Crystal; Symmetry; System; Functional; Isotropic HFCC for ¹³C [MHz]; Dipolar part of the ¹³C hyperfine interaction, (A∥ − A_iso)/2 [MHz]; Site spin magnetisation (Voronoi-cell integration) [electrons]
3C-SiC; F-43m; Rh on Si's site, 3C polytype, charge 0, spin 1/2, about C3v symmetry, nucleus: C with 3 Si at 1.87 to 1.89 Å and 1 Rh at 1.99 Å, 1.99 Å from the atom with the most spin, mean of 3 alike; DD-PBE0 on HSE06 geometries; -2.66; 3.38; 0.035